r²SCAN predicts that triclinic V<sub>2</sub>Ni<sub>4</sub>Pt<sub>3</sub> (P-1, no. 2) has a magnetic moment on the vanadium atom of -0.09 Bohr magnetons.